Ni2Si2Y (I4/mmm, #139), +2% biaxial strain in the (110) plane; r2SCAN+SOC; calculated band gap: 0.0 eV
Au2BaCaP2 (P-3m1, #164), on the lattice of BaCaAg2P2; HSE06 hybrid DFT; calculated band gap: 0.0 eV
MgZnSe2 (P-4m2), at 1 GPa; HSE06 hybrid DFT; calculated band gap: 3.0 eV
AlPSeZn (R3m, #160); r2SCAN meta-GGA; calculated band gap: 2.5 eV
AsNa3Sb2Sr3 (P-62m, #189); DSH; calculated band gap: 1.9 eV
AlAs5GaIn2Sb (Cm, #8), +3% uniaxial strain along [001]; HSE06 hybrid DFT; calculated band gap: 0.6 eV
BrCsI2 (R-3m, #166); DFT (PBEsol); calculated band gap: 1.6 eV
Ba2MnO8ReSr (R3m, #160); HSE06 hybrid DFT (remark: doubtful); calculated band gap: 0.8 eV